Calculated properties

compound & space group & system & method & result \\
\hline
TiNb3Co7Cu & R3m & - & DFT-r2SCAN & mean density of states in a window of roughly ±0.4 eV centred on E_F 1.293 states/eV per atom \\
In5Al3N4As4 & R3m & at the lattice parameters of Ga5Al3N4As4 & DFT-r2SCAN & mean density of states in a window of roughly ±0.4 eV centred on E_F 0.072 states/eV per atom \\
CaAg2Se4 & I41/a & - & optPBE-vdW & mean density of states in a window of roughly ±0.4 eV centred on E_F 0.372 states/eV per atom \\
intermetallic V15Fe & Cmmm & - & DFT-r2SCAN & mean density of states in a window of roughly ±0.4 eV centred on E_F 1.392 states/eV per atom \\
TaNb5C3Te6 & Cm & - & BEEF-vdW & mean density of states in a window of roughly ±0.4 eV centred on E_F 0.374 states/eV per atom \\
intermetallic HfScRu & Pmmm & ε_[010] = -0.75%, uniaxial & DFT-PBEsol & mean density of states in a window of roughly ±0.4 eV centred on E_F 0.799 states/eV per atom; energy relative to the unstrained structure 0.503 meV atom⁻¹; uniaxial tensile stress (negative in compression) -1.145 GPa \\
Pd3Te8 (palladium telluride) & R-3 & - & WC & mean density of states in a window of roughly ±0.4 eV centred on E_F 0.533 states/eV per atom \\
VWS3Se & P3m1 & at 6 GPa & MS-PBEl & mean density of states in a window of roughly ±0.4 eV centred on E_F 0.193 states/eV per atom; spin polarisation near the Fermi level -46.54 %; maximum local spin moment 0.896 μB \\
Ba3SrTi4O10 & I4/mmm & - & DFT-PBEsol & mean density of states in a window of roughly ±0.4 eV centred on E_F 0.368 states/eV per atom; spin polarisation near the Fermi level 2.58 %; polycrystalline shear modulus in the Voigt-Reuss-Hill approximation 76.82 GPa; Young's modulus (Voigt–Reuss–Hill average) 193.4 GPa; elastic stiffness c11 305.6 GPa; elastic stiffness c12 102.2 GPa \\
Nb7Co6 & R-3m & +1% uniaxial strain along [11-20] & DFT-PBEsol & mean density of states in a window of roughly ±0.4 eV centred on E_F 1.072 states/eV per atom; energy relative to the unstrained structure 1.108 meV atom⁻¹; uniaxial tensile stress (negative in compression) 3.049 GPa \\
intermetallic Ni4Au3 & I4/mmm & ISPIN = 1 & DFT-HSE06 & mean density of states in a window of roughly ±0.4 eV centred on E_F 0.471 states/eV per atom \\
Ru2NiAgAl2 & P4mm & at 5 GPa & DFT-r2SCAN & mean density of states in a window of roughly ±0.4 eV centred on E_F 0.766 states/eV per atom \\
Nb4Mn4Ni4Al3Ga & P-43m & - & DFT (LDA) & mean density of states in a window of roughly ±0.4 eV centred on E_F 0.841 states/eV per atom \\
intermetallic Ni5Co2Pt4 & Cm & at the lattice parameters of Ni5Co2Cu4 & DFT-HSE06 & mean density of states in a window of roughly ±0.4 eV centred on E_F 0.360 states/eV per atom; spin polarisation near the Fermi level -43.61 %; maximum local spin moment 2.176 μB \\
AuMnZrS4 (gold manganese zirconium sulfide) & Imma & - & mBEEF & mean density of states in a window of roughly ±0.4 eV centred on E_F 0.268 states/eV per atom; spin polarisation near the Fermi level 89.01 %; maximum local spin moment 3.998 μB \\
Fe8Co4PbGe3 & P-43m & - & DFT-HSE06 & mean density of states in a window of roughly ±0.4 eV centred on E_F 0.332 states/eV per atom; spin polarisation near the Fermi level -35.18 %; maximum local spin moment 3.237 μB \\
Mo4Ru2NiAl9 & P4mm & on the lattice of Ti4Ru2NiAl9 & optB86b-vdW & mean density of states in a window of roughly ±0.4 eV centred on E_F 0.906 states/eV per atom \\
intermetallic Mo2WPt6Cu3 & Cmmm & biaxial ε_∥ = -2%, (001) plane & HISS & mean density of states in a window of roughly ±0.4 eV centred on E_F 0.394 states/eV per atom \\
CuSn2Sb3 (copper tin antimonide) & Cc & under 2 GPa & DFT-r2SCAN & mean density of states in a window of roughly ±0.4 eV centred on E_F 0.111 states/eV per atom \\
intermetallic MgMnCoPt & P-42m & - & DFT-PBEsol & mean density of states in a window of roughly ±0.4 eV centred on E_F 0.813 states/eV per atom; spin polarisation near the Fermi level 19.56 %; maximum local spin moment 3.117 μB \\
In4Al2N3P3 & P3m1 & - & LAK & mean density of states in a window of roughly ±0.4 eV centred on E_F 0.059 states/eV per atom \\
CuAuLi8 & I41/a & +0.5% biaxial strain in the (001) plane & LDA+SOC & mean density of states in a window of roughly ±0.4 eV centred on E_F 0.356 states/eV per atom; energy relative to the unstrained structure 0.135 meV atom⁻¹; half-trace of the in-plane stress tensor (compression negative) 0.213 GPa \\
WSn3S2Se6 & P3m1 & - & DFT-HSE06 & mean density of states in a window of roughly ±0.4 eV centred on E_F 0.095 states/eV per atom \\
WN (tungsten nitride) & Pnma & - & DFT-HSE06 & mean density of states in a window of roughly ±0.4 eV centred on E_F 0.278 states/eV per atom \\
intermetallic Nb5Ir7 & Pmm2 & - & rMS-RPBEl & mean density of states in a window of roughly ±0.4 eV centred on E_F 0.801 states/eV per atom \\
intermetallic VCuCd2 & P4/mmm & - & TM & mean density of states in a window of roughly ±0.4 eV centred on E_F 0.644 states/eV per atom; maximum local spin moment 2.375 μB \\
CaPd6Bi & Cmmm & - & DFT-r2SCAN & mean density of states in a window of roughly ±0.4 eV centred on E_F 0.429 states/eV per atom \\
Hf5ZrSe8 (hafnium zirconium selenide) & P1 & ε_[001] = -1%, uniaxial & DFT-PBEsol & mean density of states in a window of roughly ±0.4 eV centred on E_F 0.470 states/eV per atom; energy relative to the unstrained structure 0.679 meV atom⁻¹; uniaxial tensile stress (negative in compression) -1.104 GPa \\
Hf2TaSnS8 (hafnium tantalum tin sulfide) & P3m1 & - & r²SCAN-L & mean density of states in a window of roughly ±0.4 eV centred on E_F 0.218 states/eV per atom \\
intermetallic FeCo6Ga3 & P21/m & +3% [100] uniaxial strain, lateral dimensions fixed & DFT-r2SCAN & mean density of states in a window of roughly ±0.4 eV centred on E_F 0.503 states/eV per atom; spin polarisation near the Fermi level -32.13 %; maximum local spin moment 3.078 μB; energy relative to the unstrained structure 9.604 meV atom⁻¹; uniaxial tensile stress (negative in compression) 8.330 GPa \\
Ba3Nb2SnO9 (barium niobium tin oxide) & P-3m1 & - & vdW-DF3-opt1 & mean density of states in a window of roughly ±0.4 eV centred on E_F 0.291 states/eV per atom \\
WPO5 & C2/c & - & optPBE-vdW & mean density of states in a window of roughly ±0.4 eV centred on E_F 0.413 states/eV per atom \\